{"compound": "L12 SnMg3", "system": "(111) face, 12.8 Å thick film", "method": "revPBE+D3(BJ)", "calculated energy band gap [eV]": 0.00}
{"compound": "ReMoS4", "space_group": "Cm, monoclinic", "system": "sheet, 1L nanosheet", "method": "SevenNet-0 (machine-learned potential)", "remark": "doubtful: it includes the strain energy of another functional's geometry", "ΔE_f [eV per atom]": -0.65}